## Ag₂SbTe in P-6m2, #187
r2SCAN results
phonon-limited resistivity at 300 K: 29.1 μΩ cm